Computed values

| formula | symmetry | case | method | calculated Eg (direct) [eV] |
|---|---|---|---|---|
| tetragonal NaMgAsO4 | I-4 | at 5 GPa | hybrid DFT (HSE06) | 6.454 |